Simulation summary

| Crystal | Symmetry | Method | Calculated smallest direct gap [eV] |
|---|---|---|---|
| orthorhombic CuHg2InS4 | Pmn2_1, orthorhombic | r²SCANh+SOC | 0.573 |